DFT results

Task: estimate the HSE06 on r2SCAN geometries result for a Ga atom (bonded to 4 O at 1.81 to 1.85 Å) in amorphous ternary oxide containing gallium and zinc in a mole ratio of 1 to 1 (sample 1, generated by quenching, no defect introduced) (remark: such values missed their lab check; a learned potential made the glass).
Answer: ⁷¹Ga C_Q -3.5 MHz

Task: estimate the LAK on r2SCAN geometries result for a Ga atom (bonded to 4 O; 2.96 Å from the defect) at an O vacancy holding two H (charge 0; as two H on metals; the missing O was bonded to 1 Ga and 3 Zn; nearest metals Zn at 1.6 Å, Ga at 1.9 Å, Zn at 1.9 Å, Zn at 3.0 Å and Zn at 3.2 Å) in amorphous ternary oxide containing gallium and zinc in a mole ratio of 1 to 2 (remark: such values missed their lab check; a learned potential made the glass).
Answer: ⁷¹Ga C_Q 18.4 MHz

Task: estimate the r2SCAN with semicore states result for a Ga atom (bonded to 4 O at 1.86 to 1.91 Å) in non-crystalline Ga2O3 (sample 2, generated by quenching, no defect introduced) (remark: such values missed their lab check; a learned potential made the glass).
Answer: ⁷¹Ga C_Q 9.1 MHz

Q: What does LAK on r2SCAN geometries give for a Ga atom (neighbours O at 1.80, 1.81 and 1.81 Å; H at 1.72 Å; nearest metal Zn at 2.97 Å; 1.72 Å from the defect) at an O vacancy holding one H (charge -1; as H on metal; the missing O was bonded to 2 In, 1 Ga and 1 Zn; nearest metals Ga at 1.8 Å, In at 1.9 Å, Zn at 2.6 Å, In at 3.0 Å and Ga at 3.6 Å) in In-Ga-Zn oxide (amorphous, 1:3:2 metal atomic ratio) (remark: such values missed their lab check; a learned potential made the glass; it may ionize in a larger cell; metals trap two of the electrons, and in HSE06 such forms are almost never as stable as charge +1)?
A: The ⁷¹Ga C_Q is 26.1 MHz and the asymmetry η_Q of the quadrupole coupling tensor is 0.34.

Task: estimate the LAK on r2SCAN geometries result for a Ga atom (bonded to 4 O; 3.75 Å from the defect) at an O vacancy holding one H (charge -1; as H on metal; the missing O was bonded to 3 Ga; nearest metals Ga at 1.6 Å, In at 1.8 Å, Ga at 2.1 Å, Ga at 3.1 Å and Ga at 3.4 Å) in amorphous ternary oxide containing indium and gallium in a mole ratio of 1 to 5 (remark: such values missed their lab check; a learned potential made the glass; metals trap two of the electrons, and in HSE06 such forms are almost never as stable as charge +1; the sign means little, as η is near 1).
Answer: ⁷¹Ga C_Q 17.6 MHz

Task: estimate the DFT-r2SCAN result for a Ga atom (bonded to 4 O; 2.40 Å from the defect) at interstitial H (charge -1; as a hydroxyl; nearest metals Ga at 2.4 Å, Ga at 2.5 Å, Zn at 2.8 Å, Ga at 2.9 Å and Ga at 3.1 Å) in non-crystalline InGaZnO4 (remark: such values missed their lab check; a learned potential made the glass; metals trap two of the electrons, and in HSE06 such forms are almost never as stable as charge +1).
Answer: ⁷¹Ga C_Q 19.2 MHz and asymmetry η_Q of the quadrupole coupling tensor 0.72

Q: What does DFT-r2SCAN give for a Ga atom (bonded to 4 O at 1.83 to 1.96 Å) in In-Ga-Zn oxide (amorphous, 1:4:1 metal atomic ratio) (sample 2, generated by quenching, no defect introduced) (remark: such values missed their lab check; a learned potential made the glass)?
A: The ⁷¹Ga C_Q is 22.6 MHz and the asymmetry η_Q of the quadrupole coupling tensor is 0.21.

Q: What does HSE06 on r2SCAN geometries give for a Ga atom (bonded to 4 O; 2.92 Å from the defect) at interstitial H (charge -1; as a hydroxyl; nearest metals Ga at 2.4 Å, Zn at 2.5 Å, Ga at 2.8 Å, Ga at 2.9 Å and In at 3.0 Å) in amorphous In-Ga-Zn oxide (In:Ga:Zn = 4:2:3) (remark: such values missed their lab check; a learned potential made the glass; it may ionize in a larger cell; metals trap two of the electrons, and in HSE06 such forms are almost never as stable as charge +1; includes a lasting rearrangement of the glass; the sign means little, as η is near 1)?
A: The ⁷¹Ga C_Q is 10.5 MHz.

Task: estimate the LAK on r2SCAN geometries result for a Ga atom (bonded to 5 O at 1.87 to 2.05 Å) in In-Ga-Zn oxide (amorphous, 2:3:1 metal atomic ratio) (sample 2, generated by quenching, no defect introduced) (remark: such values missed their lab check; a learned potential made the glass).
Answer: ⁷¹Ga C_Q -19.9 MHz

Q: What does HSE06 on r2SCAN geometries give for a Ga atom (bonded to 4 O at 1.83 to 1.87 Å) in amorphous ternary oxide containing indium and gallium in a mole ratio of 1 to 2 (sample 2, generated by quenching, no defect introduced) (remark: such values missed their lab check; a learned potential made the glass)?
A: The ⁷¹Ga C_Q is 8.8 MHz.

Task: estimate the DFT-r2SCAN result for a Ga atom (bonded to 4 O; 3.71 Å from the defect) at interstitial H (charge -1; as a hydroxyl; nearest metals In at 2.6 Å, Ga at 2.6 Å, In at 2.6 Å, Ga at 2.9 Å and Ga at 3.3 Å) in In-Ga-Zn oxide (amorphous, 1:2:1 metal atomic ratio) (remark: such values missed their lab check; a learned potential made the glass; metals trap two of the electrons, and in HSE06 such forms are almost never as stable as charge +1; includes a lasting rearrangement of the glass).
Answer: ⁷¹Ga C_Q -16.5 MHz and asymmetry η_Q of the quadrupole coupling tensor 0.51

Task: estimate the LAK on r2SCAN geometries result for a Ga atom (bonded to 6 O; 3.69 Å from the defect) at an O vacancy holding one H (charge +1; as H on metal; the missing O was bonded to 4 In; nearest metals In at 2.2 Å, In at 2.3 Å, In at 2.4 Å, In at 2.5 Å and In at 3.7 Å) in amorphous In-Ga oxide (In:Ga = 1:1) (remark: such values missed their lab check; a learned potential made the glass).
Answer: ⁷¹Ga C_Q 26.4 MHz

Task: estimate the HSE06 on r2SCAN geometries result for a Ga atom (bonded to 5 O; 3.91 Å from the defect) at an O vacancy holding one H (charge +1; as H on metal; the missing O was bonded to 2 In and 1 Zn; nearest metals In at 1.8 Å, Zn at 1.9 Å, In at 2.1 Å, In at 3.3 Å and Zn at 3.4 Å) in amorphous In-Ga-Zn oxide (In:Ga:Zn = 3:1:1) (remark: such values missed their lab check; a learned potential made the glass; includes a lasting rearrangement of the glass).
Answer: ⁷¹Ga C_Q 18.5 MHz

Task: estimate the HSE06 on r2SCAN geometries result for a Ga atom (bonded to 4 O; 3.80 Å from the defect) at an O vacancy holding one H (charge -1; as H on metal; the missing O was bonded to 2 Ga and 1 Zn; nearest metals Ga at 1.4 Å, Zn at 1.5 Å, Ga at 2.1 Å, Zn at 3.1 Å and Ga at 3.3 Å) in amorphous ternary oxide containing gallium and zinc in a mole ratio of 2 to 1 (remark: such values missed their lab check; a learned potential made the glass; metals trap two of the electrons, and in HSE06 such forms are almost never as stable as charge +1).
Answer: ⁷¹Ga C_Q -8.8 MHz

Task: estimate the LAK on r2SCAN geometries result for a Ga atom (bonded to 4 O; 3.17 Å from the defect) at an O vacancy (charge +2; the missing O was bonded to 1 In and 2 Zn; nearest metals In at 2.3 Å, Zn at 2.6 Å, Zn at 2.9 Å, Zn at 2.9 Å and Zn at 3.1 Å) in In-Ga-Zn oxide (amorphous, 1:3:6 metal atomic ratio) (remark: such values missed their lab check; a learned potential made the glass).
Answer: ⁷¹Ga C_Q -15.1 MHz

Q: What does HSE06 on r2SCAN geometries give for a Ga atom (bonded to 4 O; 3.76 Å from the defect) at an O vacancy holding one H (charge -1; as H on metal; the missing O was bonded to 3 Ga; nearest metals Ga at 1.6 Å, Ga at 1.8 Å, Ga at 2.1 Å, Ga at 3.4 Å and Ga at 3.4 Å) in amorphous ternary oxide containing gallium and zinc in a mole ratio of 5 to 1 (remark: such values missed their lab check; a learned potential made the glass; metals trap two of the electrons, and in HSE06 such forms are almost never as stable as charge +1)?
A: The ⁷¹Ga C_Q is 22.2 MHz.

Task: estimate the r2SCAN with semicore states result for a Ga atom (bonded to 6 O at 1.92 to 2.25 Å) in amorphous ternary oxide containing indium and gallium in a mole ratio of 3 to 1 (sample 4, generated by quenching, no defect introduced) (remark: such values missed their lab check; a learned potential made the glass; the sign means little, as η is near 1).
Answer: ⁷¹Ga C_Q -8.8 MHz

Task: estimate the LAK on r2SCAN geometries result for a Ga atom (bonded to 4 O at 1.81 to 1.92 Å) in amorphous In-Ga-Zn oxide (In:Ga:Zn = 2:2:1) (defect-free, quenched sample 2) (remark: such values missed their lab check; a learned potential made the glass).
Answer: ⁷¹Ga C_Q 15.5 MHz

Task: estimate the HSE06 on r2SCAN geometries result for a Ga atom (bonded to 4 O; 3.05 Å from the defect) at interstitial H (charge -1; as H on metal; nearest metals Zn at 1.7 Å, In at 2.0 Å, Zn at 2.5 Å, Ga at 3.1 Å and Zn at 3.1 Å) in In-Ga-Zn oxide (amorphous, 1:1:2 metal atomic ratio) (remark: such values missed their lab check; a learned potential made the glass; usually not the lowest form at this charge; the sign means little, as η is near 1).
Answer: ⁷¹Ga C_Q 16.7 MHz